DFT results

compound; case; functional; remark; enthalpy change from the free reactants at 298 K [kJ/mol]
reactant complex of the gas-phase abstraction Pt(MeCp)(CH3)3 + OH → Pt(MeCp)(CH2)(CH3)2 + H2O; multiplicity = 2; PW6B95-D3(BJ)//ωB97X-D3(BJ); not checked against measurements; -20.6